Calculated properties

[r2SCAN] Cu2PSe4 (space group I-42m): atomic volume = 22.5 Å^3/atom
[r2SCAN+rVV10] Co2ZrGe2 (space group I4/mmm): atomic volume = 14.2 Å^3/atom